Computed values

| compound | symmetry | case | theory | remark | result |
|---|---|---|---|---|---|
| amorphous In-Ga-Zn oxide (In:Ga:Zn = 4:2:3) | - | O atom (neighbours Ga at 1.86 Å (which has 4 O), Ga at 1.87 Å (4 O), In at 2.18 Å (6 O)), defect-free, quenched sample 3 | r2SCAN ΔSCF | not checked against measurements; a learned potential made the glass | O 1s core-level shift (CLS) from the mean O binding energy in the pristine film 0.26 eV |
| clean (0001) surface of ruthenium | - | O atom (bonded to C, and to 2 Ru of the surface) of intact adsorbed benzaldehyde, coverage 0.99 per nm² | RPBE ΔSCF on r2SCAN+rVV10 geometries | not checked against measurements | core-level O 1s binding-energy shift (relative to O bonded to C in gaseous benzaldehyde, after adding the adsorbate-free surface's work function) -1.89 eV |
| layer of (001)-oriented m-HfO₂ with an amorphous SiO₂ underlayer | - | O atom (bonded to 2 Si at 1.64 to 1.65 Å and 1 Hf at 2.48 Å; 1.7 Å from the defect's centre; 0.7 Å into the amorphous SiO2 from the interface) at an O vacancy (charge +2; 0.2 Å into the monoclinic HfO2 from the interface) in a stack | r2SCAN ΔSCF on HSE06 geometries | atoms' shifts narrowly missed their lab check; one small model of the interface; includes a wider rearrangement of the stack; atoms move off their sites; the defect has rebonded away from its first site; not converged with the cell's size | O 1s BE shift vs. the same atom without the defect 1.97 eV |
| amorphous phase of In-Ga-Zn-O with 3:2:1 cation stoichiometry | - | O atom (of a hydroxyl; neighbours In at 2.07 Å (which has 5 O), In at 2.14 Å (6 O); H at 0.976 Å; 0.98 Å from the defect) at interstitial H (charge +1; as a hydroxyl; nearest metals In at 2.6 Å, Ga at 2.6 Å, In at 2.8 Å, In at 3.1 Å and In at 3.1 Å) | r2SCAN ΔSCF | a learned potential made the glass; includes a lasting rearrangement of the glass; without the cell's charged background, about 0.2 eV higher per unit of positive charge | O 1s core-level shift (CLS) from the mean O binding energy in the pristine film 1.11 eV |
| underdense amorphous InGaZnO₄ of density 5.24 g/cm³ | - | O atom (neighbours Zn at 2.04 Å (which has 4 O), Zn at 2.05 Å (4 O), Zn at 2.13 Å (4 O), In at 2.16 Å (5 O); 3.33 Å from the defect) at an O vacancy holding one H (charge +1; as H on metal; the missing O was bonded to 2 Ga and 1 Zn; nearest metals Ga at 1.9 Å, Zn at 2.7 Å, Ga at 3.1 Å, Zn at 3.2 Å and Ga at 3.3 Å) | LAK ΔSCF on r2SCAN geometries | not checked against measurements; a learned potential made the glass; without the cell's charged background, about 0.2 eV higher per unit of positive charge | O 1s core-level shift (CLS) from the mean O binding energy in the pristine film 0.32 eV |
| anatase titania | - | Ti vacancy defect, charge -4, atom: O with 2 Ti at 1.81 to 1.83 Å, 2.0 Å from the defect | HSE06 ΔSCF on r2SCAN geometries | such values missed their lab check | O 1s core-level shift (CLS) referenced to the ideal bulk crystal -0.81 eV |
| hydrogen-passivated Si(100)-2×1 surface with a single H on every dimer atom | - | O atom (in C2H4O2; bonded to C, and to Si of the surface) of reacted acetic acid (inserted into a surface Si-Si bond), coverage 0.85 per nm² | r2SCAN ΔSCF on r2SCAN+rVV10 geometries | not checked against measurements; other products may be lower | O 1s core-level shift (CLS) from the line of O bound to C in gas-phase AcOH -1.78 eV; initial-state component of the O 1s binding energy shift with respect to O bound to C in gaseous AcOH 0.83 eV; final-state contribution to the O 1s core-level shift relative to O bonded to C in gas-phase AcOH -2.61 eV |
| nitrided SiO₂ on (001) silicon | - | O atom (bonded to 2 Si at 1.63 to 1.64 Å with an angle of 142°; 3.2 Å from the defect's centre; 1.7 Å into the amorphous SiO2 from the interface) at a Si dangling bond (backed by three Si, a model of the Pb1 centre) (charge 0; spin moment 1 μB; 0.6 Å into the Si from the interface) in a stack | PBEsol ΔSCF on HSE06 geometries | atoms' shifts narrowly missed their lab check; one small model of the interface; the mean of any spin-split line | O 1s BE shift vs. the same atom without the defect -0.05 eV |
| bilayer model 2 of a-SiO₂ on top of a-InGaZnO₄ | - | O atom (bonded to 1 H at 0.98 Å and 1 Si at 1.66 Å with an angle of 114°; bonded to the added H; 0.5 Å into the amorphous InGaZnO4 from the interface) at an O vacancy with added H (charge +3; 0.4 Å into the amorphous InGaZnO4 from the interface) in a stack | HSE06 ΔSCF | atoms' shifts narrowly missed their lab check; one small model of the interface; includes a wider rearrangement of the stack; atoms move off their sites; the passivant doesn't stay bonded at the defect | core-level shift (CLS) of O 1s from its mean binding energy inside the pristine (defect-free) amorphous InGaZnO₄ 3.78 eV |
| clean cubic TaN(100) in a distorted geometry | - | O atom (bonded to Mo, and to Ta of the surface; one of 2 alike) of intact adsorbed MoO2Cl2, coverage 0.65 per nm² | r2SCAN ΔSCF on r2SCAN+rVV10 geometries | not checked against measurements; the thin slab distorts; the surface is metastable, as it has a lower form; the slab is probably too thin, so it may be 0.4 eV off | O 1s XPS chemical shift referenced to O bonded to Mo in the free MoO₂Cl₂ molecule after addition of the adsorbate-free surface's work function -5.00 eV; initial-state O 1s chemical shift referenced to Mo-bonded O in the free MoO₂Cl₂ molecule, after adding the surface's pre-adsorption work function -2.32 eV; final-state contribution to the O 1s core-level shift relative to O bonded to Mo in gas-phase MoO₂Cl₂, with the work function of the adsorbate-free surface added -2.68 eV |
| beta-gallia | C2/m, No. 12 | pair made of an O interstitial and Sn at the Ga position, charge -1, on the O site with 3 Ga at 1.84 to 1.94 Å and the Ga site with 6 O at 1.94 to 2.07 Å, atom: O with 2 Ga at 1.95 to 2.00 Å, 1 Sn at 2.07 Å and 3 O at 2.36 to 2.54 Å, part of the defect | r2SCAN ΔSCF | such values missed their lab check | O 1s core-level shift with respect to the site-averaged pristine bulk value -1.71 eV; initial-state O 1s binding-energy shift with respect to the O site average in the pristine crystal -1.45 eV; final-state contribution to the O 1s core-level shift relative to the average over O sites in the perfect crystal -0.26 eV |
| (110) silicon with HfO₂ over an interlayer of SiO₂ | - | O atom (bonded to 2 Si at 1.62 to 1.65 Å with an angle of 138°; 3.3 Å from the defect's centre; 0.7 Å into the amorphous SiO2 from the Si/SiO2 interface at the channel's upper face) at a Si dangling bond (backed by three Si, a centre of the Pb family) (charge +1; 1.1 Å into the Si from the Si/SiO2 interface at the channel's upper face) in a stack | HSE06 ΔSCF | atoms' shifts narrowly missed their lab check; one small model of the interface | O 1s BE shift vs. the same atom without the defect 0.37 eV |
| hydroxylated α-Al2O3(0001), with 15.3 bridging OH per nm² | - | O atom (in CH3O3S, which has no bond to the surface; bonded to S; accepting an H bond from O; one of 2 alike) of reacted MeSO3H (split into CH3O3S (with no bond to the surface) and H (on O)), coverage 0.73 per nm² | r2SCAN ΔSCF on r2SCAN+rVV10 geometries | not checked against measurements; other products may be lower | ΔE_B(O 1s) vs. S-bound O in CH3SO3H(g) -2.59 eV; initial-state part of the O 1s shift (relative to O bonded to S in gaseous MeSO3H) -1.48 eV; final-state (screening) part of the O 1s shift (relative to O bonded to S in gaseous MeSO3H) -1.11 eV |
| hexagonal La2O3 | P-3m1 | vacancy of O, charge +2, on the O site with 4 La at 2.37 to 2.45 Å, atom: O with 6 La at 2.54 to 3.02 Å, 2.8 Å from the defect | PBEsol ΔSCF on r2SCAN geometries | such values missed their lab check | O 1s core-level shift relative to the same site in the perfect crystal 0.29 eV; O 1s core-level shift with respect to the site-averaged pristine bulk value 0.03 eV |
| a-In-Ga-O (cation ratio In:Ga = 3:1) | - | O atom (neighbours Ga at 1.86 Å (which has 4 O), Ga at 1.88 Å (4 O), In at 2.43 Å (6 O)), defect-free, quenched sample 2 | r2SCAN ΔSCF | not checked against measurements; a learned potential made the glass | O 1s core-level shift (CLS) from the mean O binding energy in the pristine film 0.27 eV |
| amorphous Al2O3 between Mo(110) electrodes with 6.2 more O per nm² | - | O atom (bonded to 3 Al at 1.72 to 1.82 Å; 2.4 Å from the defect's centre; 3.5 Å into the amorphous Al2O3 from the electrode's outer plane) at an O vacancy (3.9 Å into the amorphous Al2O3 from the electrode's outer plane) in a stack | PBEsol ΔSCF on r2SCAN geometries | atoms' shifts narrowly missed their lab check; one small model of the interface; the stack has a lower, rebuilt form; includes a wider rearrangement of the stack; the shift's zero is unsure by a few tenths of an eV | E_B(O 1s) − ⟨E_B⟩(O 1s in defect-free amorphous Al₂O₃, 3–5.5 Å from the metal) 0.67 eV; initial-state binding-energy shift ΔE_init of O 1s w.r.t. the site average in pristine a-Al₂O₃ at a distance of 3 to 5.5 Å from the metal 0.58 eV; O 1s ΔBE, final-state part (ref. mean line 3–5.5 Å from the metal in defect-free a-Al₂O₃) 0.09 eV |
| amorphous phase of In-Ga-Zn-O with 2:1:1 cation stoichiometry | - | O atom (neighbours Ga at 1.91 Å (which has 4 O), Zn at 1.96 Å (4 O), In at 2.24 Å (6 O), In at 2.33 Å (6 O); 2.3 Å from the defect) at an O vacancy (charge +2; the missing O was bonded to 1 In and 2 Ga; nearest metals In at 2.0 Å, Ga at 2.6 Å, Ga at 2.7 Å, Zn at 3.1 Å and Zn at 3.3 Å) | r2SCAN ΔSCF | not checked against measurements; a learned potential made the glass; without the cell's charged background, about 0.2 eV higher per unit of positive charge | O 1s core-level shift (CLS) from the mean O binding energy in the pristine film 0.50 eV |
| Al₂O₃ film on a cation-terminated (001) In₀.₅Ga₀.₅As substrate | - | O atom (bonded to 4 Al at 1.76 to 2.28 Å; 6.3 Å into the amorphous Al2O3 from the interface) in a stack | r2SCAN ΔSCF on HSE06 geometries | atoms' shifts narrowly missed their lab check; one small model of the interface; the alloy is an ordered stand-in | ΔE_B(O 1s) referenced to the average line position inside the a-Al₂O₃ layer -0.39 eV |
| rutile stannic oxide | P4₂/mnm, No. 136 | S at the O position, charge 0, atom: O with 3 Sn at 1.94 to 2.04 Å, 4.2 Å from the defect | HSE06 ΔSCF on r2SCAN geometries | such values missed their lab check | O 1s core-level shift (CLS) referenced to the ideal bulk crystal 0.48 eV |
| dried amorphous SiO2, with strained, exposed Si and 1.4 free OH per nm² | - | O atom (in CH3O; bonded to C, and to Si of the surface; accepting an H bond from O) of reacted Hf(OMe)4 (split into C3H9HfO3 (on O and Si) and CH3O (on Si)), coverage 0.69 per nm² | HSE06 ΔSCF on r2SCAN+rVV10 geometries | not checked against measurements; one small patch, and a learned potential made the glass; the surface is metastable, as it has a lower form; other products may be lower | ΔBE(O 1s) vs. O bonded to C and Hf in Hf(OMe)4(g) 1.12 eV |
| amorphous Al2O3 on monolayer WSe2 | - | O atom (bonded to 4 Al at 1.86 to 2.27 Å; 6.1 Å into the amorphous Al2O3 from the interface) in a stack | PBEsol ΔSCF on HSE06+D3(BJ) geometries | atoms' shifts narrowly missed their lab check; one small model of the interface | ΔE_B(O 1s) referenced to the average line position inside the a-Al₂O₃ layer -0.10 eV; initial-state shift ΔE_B of the O 1s level relative to its mean in the interior of the amorphous Al₂O₃ 0.11 eV; final-state contribution to the O 1s core-level shift relative to the mean line inside the amorphous Al₂O₃ -0.21 eV |
| SiO₂ on Si₀.₇₅Ge₀.₂₅(001) biaxially strained to the Si lattice constant | - | O atom (bonded to 2 Si at 1.63 to 1.64 Å with an angle of 146°; 2.6 Å from the defect's centre; 4.5 Å into the amorphous SiO2 from the interface) at an O vacancy (charge 0; 3.0 Å into the amorphous SiO2 from the interface) in a stack | r2SCAN ΔSCF on HSE06 geometries | atoms' shifts narrowly missed their lab check; one small model of the interface; the alloy is an ordered stand-in | O 1s BE shift vs. the same atom without the defect -0.29 eV |
| clean (111) surface of iridium | - | O atom (in CO; bonded to C; one of 2 alike) of reacted Cr(CO)6 (split into C4CrO4 (on Ir) and 2 × CO (on Ir)), coverage 0.98 per nm² | RPBE ΔSCF on r2SCAN+rVV10 geometries | not checked against measurements; other products may be lower | O 1s XPS chemical shift referenced to O bonded to C in the free Cr(CO)₆ molecule after addition of the adsorbate-free surface's work function -2.28 eV |
| (110) surface of molybdenum with a 2×1 superstructure of oxygen in threefold hollows at half-monolayer coverage | - | O atom (bonded to C, and to 2 Mo of the surface) of intact adsorbed MeCHO, coverage 0.89 per nm² | r2SCAN ΔSCF on r2SCAN+rVV10 geometries | not checked against measurements | core-level O 1s binding-energy shift (relative to O bonded to C in gaseous MeCHO, after adding the adsorbate-free surface's work function) -2.24 eV; initial-state part of the O 1s shift (relative to O bonded to C in gaseous MeCHO, after adding the adsorbate-free surface's work function) 1.84 eV; final-state (screening) part of the O 1s shift (relative to O bonded to C in gaseous MeCHO, after adding the adsorbate-free surface's work function) -4.08 eV |